- Ga₃TeSeS, 2D form, +1.5% biaxial strain in its plane: LDA electron affinity 4.2 eV
- germanium(II) oxide, 2D form: PBEsol electron affinity 3.1 eV
- Ba2SnGeSe4, sheet: vdW-DF-cx (remark: doubtful) electron affinity 2.3 eV
- CrGeTe3, sheet, +1.2% biaxial strain in its plane: PBE electron affinity 4.6 eV
- ordered W₀.₅Mo₀.₅O₃, 2D form: PBE (remark: doubtful) electron affinity 8.5 eV
- In₆Te₃SeS₂, 2D form: r2SCAN (remark: doubtful) electron affinity 4.1 eV
- ordered MoS₁.₅Se₀.₅, 2D form, +0.5% biaxial strain in its plane: revPBE (remark: doubtful) electron affinity 3.7 eV
- ordered WSe₁.₅Te₀.₅, 2D form, +2.25% uniaxial strain in its plane, at right angles to a shortest lattice vector, other dimensions held: PBE (remark: doubtful) electron affinity 3.9 eV